DFT results

According to r2SCAN+rVV10, the reaction Si3H8(g) → SiH(SiH3)2* + H* (dissociative adsorption) at the two atoms of one dimer (bare Si and bare Si) on otherwise Cl-covered Si(001)-2×1 (2.36 nm² cell) (remark: so low a frequency is only rough) has a lower bound on the magnitude of the TS imaginary frequency of 113 1/cm. At the r2SCAN meta-GGA level, a gold substitutional on titanium (AuTi) in titanium(III) nitride (#225) (element-rich limits at μ_i = μ_i(pure element) or where a vacancy formation energy reaches zero, other compounds neglected) (remark: not checked against measurements) shows a dissolution energy of Au from bulk Au (Ti-rich) of 7.57 eV and a dissolution energy of Au from bulk Au (N-rich) of 5.35 eV. According to LDA on r2SCAN+rVV10 geometries, the Ru/o-Hf0.5Zr0.5O2/Ru stack in short circuit ((111)-oriented Pca2_1 film, (0001)-oriented metal) (6 cation planes thick, ordered alloy, hcp Ru strained to fit the film, abrupt single-domain model, polarization counted from cubic fluorite, with Nb in place of all the outermost cations and 1/2 O added for each outermost cation at its top interface) (remark: not checked against measurements; such voltages were far off in lab checks, mostly with the wrong sign) has a built-in bias from the top-minus-bottom electron barrier difference at zero electric displacement of -0.29 V. According to HSE06 on r2SCAN geometries, a Zn atom (neighbours O at 1.94, 2.00, 2.06 and 2.20 Å; nearest metal Zn at 3.11 Å; 2.09 Å from the defect) at an O vacancy (charge +1; the missing O was bonded to 2 In and 2 Zn; nearest metals Zn at 1.8 Å, In at 2.0 Å, Zn at 2.1 Å, In at 2.4 Å and Ga at 3.4 Å) in InGaZnO4 quenched into the amorphous state at 270 K ps⁻¹ (remark: a learned potential made the glass; it may ionize in a larger cell; this form is never the stable one in HSE06) has a s-orbital spin population in the atom's PAW sphere of 0.015 electrons, a p contribution to the atom's net spin in its projector augmented-wave (PAW) sphere of 0.010 electrons and a d spin density integrated over the atom's PAW sphere of 0.006 electrons. At the LAK on r2SCAN geometries level, a Ga atom (bonded to 4 O at 1.82 to 1.87 Å) (the 2nd highest in coupling of 3 such) in Ga2O3 in the amorphous state (no defects, quench #2) (remark: such values missed their lab check; a learned potential made the glass) shows a ⁷¹Ga quadrupole coupling C_Q (eQV_zz/h) of -13.3 MHz. At the r2SCAN+rVV10 level, an M-phase (P21/c) HfO2 (110) film with 8 layers of metal ions and vacuum on both sides (surface loading of 3 HCl for every 38 Å² of each face) (remark: not checked against measurements) shows a γ_surf (mean of both faces, relative to the crystal and free HCl at 0 K) of -0.2 J/m2, an excess energy over the bulk monoclinic (P21/c) polymorph and free HCl molecules at 0 K of -47.5 meV per cation and a mean HCl uptake energy per molecule, relative to the adsorbate-free film (negative if downhill) of -1.624 eV. According to r2SCAN-D4//ωB97X-D3(BJ), the gas-phase silylation Ti(N(CH3)2)3Cp + SiH4 → Ti(N(CH3)2)2(SiH3)Cp + HN(CH3)2 (remark: not checked against measurements) has an activation enthalpy ΔH‡ at 298 K for the singlet pathway from isolated reactants of 114.9 kJ mol⁻¹. At the HSE06 hybrid DFT level, interstitial ruthenium (Ru_i) in 2H-tungsten(IV) sulfide (#194) (each chemical potential set to the energy per atom of the pure element) (remark: a lower state may be missing; a hybrid suits this metal reservoir poorly; not checked against measurements) shows a midgap formation energy of 3.07 eV, a stable charge state q at midgap E_F of 0.00 e, a defect formation energy at the valence band maximum (q = +2) of 2.29 eV, a defect formation energy at the valence band maximum (q = +1) of 2.58 eV, a defect formation energy at the valence band maximum (q = 0) of 3.07 eV and a defect formation energy at the valence band maximum (q = -1) of 4.03 eV. At the HSE06 on r2SCAN+rVV10 geometries level, anatase TiO2 ((101) film at +1% biaxial strain, space group C2/m) (remark: not checked against measurements) shows a calculated electronic band gap of 3.7 eV. At the PBEsol on rescaled r2SCAN geometries level, interstitial B in RhSi (Pnma) (most stable site, B taken from B2H6 with release of H2) (remark: not checked against measurements) shows a dissolution energy neglecting zero-point vibrations of 1.45 eV and a solution energy including r2SCAN zero-point energy of 1.10 eV. At the r2SCAN+rVV10 level, a Ge atom (bonded to 4 F) of gaseous germanium tetrafluoride (GeF4) (isolated-molecule calculation) shows a bond distance R(Ge–F) of 1.69 Å. According to DD-r2SCAN, Mn on La's site in hexagonal La2O3 (P-3m1) (net spin 3 μB at charge +1 and 4 μB at charge 0, in a metastable form at charge 0) (remark: one charge is never the lowest (negative U); the host also self-traps holes; from an extrapolated curve; such barriers missed their lab check, and real ones can be far lower) has a classical barrier for hole capture at charge state 0 (configuration-coordinate diagram) of 0.06 eV. At the transition-state theory on ωB97M-V//r2SCAN+rVV10 level, the reaction O-H* + HfCp2Me2 → O-Hf(C5H5)2Me* + CH4 (HfCp2Me2 = bis(cyclopentadienyl)dimethylhafnium) at a full inhibitor layer of trimethoxy(propyl)silane (bound by Si(nPr)(OMe)3 + H* → SiC5H13O2* + CH4O; 2.8 per nm²), less one molecule per cell, on a-SiO2 with a surface OH coverage of 4.1 per nm² (in-plane cell area 1.45 nm², pressure of the gas 10 Pa) (remark: not checked against measurements; one patch of a glass that a learned potential made; the slab has a lower form; with estimated vibrations) shows a lg(r_net / s⁻¹) per site, competing pathways excluded, T = 150 °C of -3.5, a lg(r_net / s⁻¹) per site, competing pathways excluded, T = 250 °C of -3.4 and a lg(r_net / s⁻¹) per site, competing pathways excluded, T = 350 °C of -3.3. At the transition-state theory on optB88-vdW//r2SCAN+rVV10 level, trichloro(cyclopentadienyl)hafnium adsorbed on a full inhibitor layer of acetylacetone (enol) (bound by Hacac → C5H7O2* + ½ H2; 2.7 per nm²) on W(110) (clean surface) (cell footprint 1.48 nm²) (remark: not checked against measurements; with estimated vibrations) shows a decadic logarithm of the molecular desorption rate constant in s⁻¹ at 150 °C of 11.2 and a decadic logarithm of the molecular desorption rate constant in s⁻¹ at 250 °C of 12.4. According to LAK on r2SCAN geometries, a Ga atom (neighbours O at 1.82, 1.86 and 1.96 Å; H at 1.61 Å; nearest metal Ga at 2.86 Å; 1.61 Å from the defect) at interstitial H (charge -1; as H on metal; nearest metals Ga at 1.6 Å, Ga at 2.0 Å, Ga at 2.8 Å, In at 3.2 Å and In at 3.2 Å) in amorphous In-Ga oxide (In:Ga = 1:1) (remark: such values missed their lab check; a learned potential made the glass; usually not the lowest form at this charge) has a ⁷¹Ga quadrupole coupling C_Q (eQV_zz/h) of 25.1 MHz and an EFG tensor asymmetry of 0.75. According to HSE06 hybrid DFT, wurtzite Zn0.67Mg0.33O alloyed with Sr at 4.17% of the cation sites (cell and ions relaxed to zero stress, single Zn30Mg16Sr2O48 SQS cell) (remark: not checked against measurements) has a static relative permittivity ε_r normal to c at constant strain of 7.17 and a static k value along c at fixed strain of 8.29. According to CCSD(T)//ωB97X-D3(BJ), the gas-phase dissociative ionization e⁻ + AlH2(SiMe3) → AlH(SiMe3)⁺ + H + 2 e⁻ (remark: not checked against measurements) has a thermodynamic threshold energy at 0 K of 9.55 eV. At the PBE0-D3(BJ) on r2SCAN+rVV10 geometries level, the reaction Hf-O + H2 → Hf-H + H-O of one molecule with one Hf-O bond in amorphous HfSiO4 (mean over 3 typical bonds) (remark: barely checked against measurements; a learned potential made the glass; probably about 0.2 eV too low, to judge by coupled cluster on molecules; the search is unsure in glasses with a metal; at some sites the attacked bond doesn't fully break) shows a transition state energy E_TS (referenced to the free gas and pristine glass) of 1.77 eV. According to r2SCAN+rVV10//rev-vdW-DF2, the reaction Rh(acac)3* → Rh(acac)2* + acac* on Rh(111) precovered with 2.5 CH3 per nm² (1.57 nm² cell, acac: acetylacetonate) (remark: the same calculation in rev-vdW-DF2 missed its lab check on clean surfaces' barriers; the layer rearranges into a higher form than its reference, and a lower one may exist; the search may have missed a lower arrangement of the layer; any barrier to entering the layer is left out; DFT didn't follow the whole path; the saddle is mainly another motion than the bond's breaking; the slab's lower magnetic state isn't used) has a transition-state energy relative to the gas-phase reactant of -1.68 eV. At the CCSD(T)//ωB97X-D3(BJ) level, the gas-phase dissociative ionization e⁻ + NFCl2 → NFCl⁺ + Cl + 2 e⁻ (remark: not checked against measurements) shows a thermodynamic threshold energy at 0 K of 12.15 eV. At the r2SCAN meta-GGA level, fcc Ag(111) with one adsorbed Ag atom per cell (lateral cell area of 117 Å²) shows an average Ag(ads)–Ag(substrate) bond distance of 2.72 Å. According to HSE06 hybrid DFT, interstitial As in zinc-blende GaP (F-43m) (remark: a lower state may be missing; the guest may have taken a host atom's site; this method missed its lab check) has a transition level ε(+1/0) measured from the VBM of 0.89 eV and a transition level ε(+1/0) measured down from the CBM of 1.37 eV. At the rev-vdW-DF2 level, H transfer from adsorbed CH3OH to the Ni/Si-terminated NiSi(010) surface (unit cell with b < a < c) to give CH2OH* and H* (remark: not checked against measurements) shows a ΔE_r (each adsorbed species calculated separately) of -0.44 eV. At the HSE06 hybrid DFT level, a Si dangling bond (backed by three Si, a model of the Pb1 centre) with added H near the interface of Si4O5N2 on Si(001) (in the silicon, 1.1 Å away from interface 2) (remark: one site in one model; a lower structure may be missing; this method missed its lab check) shows a hydrogen binding energy (positive when bound, relative to the free atom) for a charge-conserving reaction at q = 0 of 3.33 eV, a H detachment energy to a free atom (electron chemical potential at the Si valence band top, positive if bound) of 3.20 eV, a binding energy E_b with respect to a free H atom (E_F at Si mid-gap, E_b > 0 if bound) of 3.33 eV and a binding energy referenced to a single H atom in vacuum (n-type limit with E_F at the Si CBM, positive for exothermic binding) of 3.33 eV.